Formula	System	Functional	Remark	Result
clean W(110)	reaction [C4H9S]* + Hf(OtBu)4 → OtBu* + [C4H9S]Hf(OtBu)3 (Hf(OtBu)4 = tetrakis(tert-butoxo)hafnium) at a full inhibitor layer of butanethiol (bound by BuSH → C4H9S* + ½ H2; 6.1 per nm²), less one molecule per cell,, 10 Pa gas pressure, 1.48 nm² cell	transition-state theory on r2SCAN+rVV10	not checked against measurements; from a constrained structure, not a true saddle; the final products' energy is unknown; the reference layer relaxed to a lower form; with estimated vibrations	log10 of the net rate per site in s⁻¹ at 150 °C, ignoring competing reactions -98.8; log10 of the net rate per site in s⁻¹ at 250 °C, ignoring competing reactions -81.3; log10 of the net rate per site in s⁻¹ at 350 °C, ignoring competing reactions -69.4
clean Cu(111)	reaction [C2H3O2]* + Hf(OiPr)4 → OiPr* + [C2H3O2]Hf(OiPr)3* (Hf(OiPr)4 = tetraisopropoxohafnium) at a full inhibitor layer of acetic acid (bound by AcOH → C2H3O2* + ½ H2; 6.7 per nm²), less one molecule per cell,, 10 Pa gas pressure, 1.48 nm² cell	transition-state theory on optB88-vdW//r2SCAN+rVV10	not checked against measurements; an unconfirmed saddle; the product can fall back, so it assumes a further step that takes 1 s; with estimated vibrations	log10 of the net rate per site in s⁻¹ at 150 °C, ignoring competing reactions -3.3; log10 of the net rate per site in s⁻¹ at 250 °C, ignoring competing reactions -5.7; log10 of the net rate per site in s⁻¹ at 350 °C, ignoring competing reactions -7.2
methylated a-SiO2 slab modeling SiOCH, bearing 2.8 Si-CH3 groups and 1.4 OH groups per nm²	reaction C10H23Si* + H2 → C10H24Si + H* at a full inhibitor layer of (dimethylamino)dimethyl(octyl)silane (bound by SiMe2(nOct)(NMe2) + H* → SiC10H23* + C2H7N; 0.7 per nm²), 10 Pa gas pressure, 1.45 nm² cell	transition-state theory on HSE06-D3(BJ)//r2SCAN+rVV10	r2SCAN+rVV10 missed its lab check on layers' densities and losses; crowded by its periodic images; one patch of a glass that a learned potential made; the slab may have a lower form	log10 of the net rate per site in s⁻¹ at 150 °C, ignoring competing reactions -27.8; log10 of the net rate per site in s⁻¹ at 250 °C, ignoring competing reactions -21.9; log10 of the net rate per site in s⁻¹ at 350 °C, ignoring competing reactions -17.9; log10 of the net rate per site in s⁻¹ at 450 °C, ignoring competing reactions -15.0
clean Co(0001)	reaction CoCp(CO)2 → Co(C5H5)(CO)* + CO* (CoCp(CO)2 = dicarbonyl(cyclopentadienyl)cobalt) at a full inhibitor layer of acetylacetone (enol) (bound by Hacac → C5H7O2* + ½ H2; 2.7 per nm²), 10 Pa gas pressure, 1.47 nm² cell	transition-state theory on r2SCAN+rVV10	not checked against measurements; from a constrained structure, not a true saddle; the inhibitors move aside, over an unknown barrier; the top may be a constrained point on the way into the layer; with estimated vibrations	log10 of the net rate per site in s⁻¹ at 150 °C, ignoring competing reactions -12.9; log10 of the net rate per site in s⁻¹ at 250 °C, ignoring competing reactions -10.8; log10 of the net rate per site in s⁻¹ at 350 °C, ignoring competing reactions -9.3
clean Mo(110)	reaction Mo(CO)6 → Mo(CO)5* + CO* at a full inhibitor layer of 3-hexyne (bound by hexyne → C6H9* + ½ H2; 3.3 per nm²), less one molecule per cell,, 10 Pa gas pressure, 1.54 nm² cell	transition-state theory on optB88-vdW//r2SCAN+rVV10	not checked against measurements; from a constrained structure, not a true saddle; other bonds change too; the inhibitors move aside, over an unknown barrier; the top may be a constrained point on the way into the layer; with estimated vibrations	log10 of the net rate per site in s⁻¹ at 150 °C, ignoring competing reactions 1.2; log10 of the net rate per site in s⁻¹ at 250 °C, ignoring competing reactions 0.3; log10 of the net rate per site in s⁻¹ at 350 °C, ignoring competing reactions -0.2
Si0.5Ge0.5(100)-(2×1), with one H on each dimer atom	reaction Ge-H* + Ru(EtCp)2 → Ge-Ru(EtCp)* + EtCpH (Ru(EtCp)2 = bis(ethylcyclopentadienyl)ruthenium), 1.22 nm² cell, gas at 10 Pa	transition-state theory on rev-vdW-DF2//r2SCAN+rVV10	this method missed its lab check on sticking probabilities; one random arrangement of the alloy	log10 of the net rate per site in s⁻¹ at 150 °C, ignoring competing reactions -15.7; log10 of the net rate per site in s⁻¹ at 250 °C, ignoring competing reactions -12.3; log10 of the net rate per site in s⁻¹ at 350 °C, ignoring competing reactions -10.3; log10 of the net rate per site in s⁻¹ at 450 °C, ignoring competing reactions -8.9
amorphous HfO2 with 6.7 OH/nm²	reaction O-H* + Hf(NMe2)4 → O-Hf(NMe2)3* + HNMe2 (Hf(NMe2)4 = tetrakis(dimethylamido)hafnium) at a full inhibitor layer of dichlorodimethylsilane (bound by SiMe2Cl2 + H* → SiC2H6Cl* + HCl; 3.3 per nm²), less one molecule per cell,, 10 Pa gas pressure, 1.19 nm² cell	transition-state theory on r2SCAN+rVV10	not checked against measurements; one patch of a glass that a learned potential made; the top may be a constrained point on the way into the layer; with estimated vibrations	log10 of the net rate per site in s⁻¹ at 150 °C, ignoring competing reactions -2.5; log10 of the net rate per site in s⁻¹ at 250 °C, ignoring competing reactions -3.2; log10 of the net rate per site in s⁻¹ at 350 °C, ignoring competing reactions -3.8
wurtzite-type CoO(0001) surface with a bridging OH coverage of 5.7 nm⁻² (model of the native oxide of Co)	reaction O-H* + Mo(C6H6)2 → O-Mo(C6H6)(C6H6·H)*, 10 Pa gas pressure, 1.40 nm² cell	transition-state theory on optB88-vdW//r2SCAN+rVV10	r2SCAN+rVV10 missed its lab check on sticking probabilities; a lower path may exist; a structure isn't fully relaxed; the product can fall back, so it assumes a further step that takes 1 s; this method nearly closes the oxide's gap; with estimated vibrations	log10 of the net rate per site in s⁻¹ at 150 °C, ignoring competing reactions -8.3; log10 of the net rate per site in s⁻¹ at 250 °C, ignoring competing reactions -8.9; log10 of the net rate per site in s⁻¹ at 350 °C, ignoring competing reactions -9.5; log10 of the net rate per site in s⁻¹ at 450 °C, ignoring competing reactions -10.0